Ba$_3$Hf$_2$Se$_7$ [I4/mmm] was studied in r²SCAN+rVV10, where its theoretical density equals 6.18 g/cc, its formation energy ΔE$_{cp}$ relative to the most competing phases equals 50 meV/atom and its energy of cohesion equals 5.22 eV atom⁻¹.
K2CuNbSe4 [Fddd] was studied in a fit to the RPA's screening (on r²SCAN's bands), where its range-separation parameter μ equals 1.18 Å⁻¹.
tetragonal O$_3$SnTi(210) surface [P4mm] was studied in r²SCAN+U+rVV10 (remark: perhaps lowered by a distortion), where its surface energy γ equals 0.85 J m-2.
Within r2SCAN, Ca$_2$Ge$_3$Pd$_4$ [Cmce] is found to have an E$_{form}$ of -0.71 eV atom⁻¹.